According to r²SCAN+rVV10, TlSe-type TlInTe2 (temperature: 300) has a lattice thermal conductivity along the most conductive direction at 300 K (BTE, r2SCAN) of 1.00 W/(m K), a r2SCAN-BTE orientationally averaged lattice thermal conductivity at 300 K in the isotopically pure limit of 0.54 W/(m K), a relative weight of four-phonon processes in the scattering of heat-conducting phonons at 300 K (r2SCAN Boltzmann transport) of 29.3 %, a cutoff MFP giving half of the total lattice thermal conductivity at 300 K by the BTE with the r2SCAN meta-GGA of 3.9 nm, an aa component of the lattice thermal conductivity tensor at 300 K (BTE with r2SCAN force constants) of 0.31 W/(m K) and a r2SCAN lattice thermal conductivity κL in the b direction at 300 K from the phonon Boltzmann equation of 0.31 W/(m K). When it is measured, the thermal conductivity is 0.46 W/(m K) (303 K, lattice part).

At the r2SCAN level, half-Heusler HfCoAs (temperature: 300) shows a lattice thermal conductivity along the most conductive direction at 300 K (BTE, r2SCAN) of 20.22 W/(m K), a r2SCAN-BTE orientationally averaged lattice thermal conductivity at 300 K in the isotopically pure limit of 20.35 W/(m K), a relative weight of four-phonon processes in the scattering of heat-conducting phonons at 300 K (r2SCAN Boltzmann transport) of 4.1 %, a cutoff MFP giving half of the total lattice thermal conductivity at 300 K by the BTE with the r2SCAN meta-GGA of 97.8 nm, an aa component of the lattice thermal conductivity tensor at 300 K (BTE with r2SCAN force constants) of 20.22 W/(m K) and a r2SCAN lattice thermal conductivity κL in the b direction at 300 K from the phonon Boltzmann equation of 20.22 W/(m K).

According to r²SCAN+rVV10, ZnCo2S3 in I-4m2 (temperature: 300) (remark: without scattering by spins) has a lattice thermal conductivity along the most conductive direction at 300 K (BTE, r2SCAN) of 41.40 W/(m K), a r2SCAN-BTE orientationally averaged lattice thermal conductivity at 300 K in the isotopically pure limit of 39.88 W/(m K), an aa component of the lattice thermal conductivity tensor at 300 K (BTE with r2SCAN force constants) of 41.40 W/(m K), a r2SCAN lattice thermal conductivity κL in the b direction at 300 K from the phonon Boltzmann equation of 41.40 W/(m K) and a c-axis lattice thermal conductivity at 300 K from the Boltzmann transport equation with r2SCAN of 29.41 W/(m K).

At the r²SCAN+rVV10 level, MgVS2 in R-3m (temperature: 300, grain: 20) (remark: without scattering by spins) shows a lattice thermal conductivity along the most conductive direction at 300 K (BTE, r2SCAN) of 12.43 W/(m K), a r2SCAN-BTE orientationally averaged lattice thermal conductivity at 300 K in the isotopically pure limit of 12.69 W/(m K), an aa component of the lattice thermal conductivity tensor at 300 K (BTE with r2SCAN force constants) of 12.43 W/(m K), a r2SCAN lattice thermal conductivity κL in the b direction at 300 K from the phonon Boltzmann equation of 12.43 W/(m K) and a c-axis lattice thermal conductivity at 300 K from the Boltzmann transport equation with r2SCAN of 12.27 W/(m K).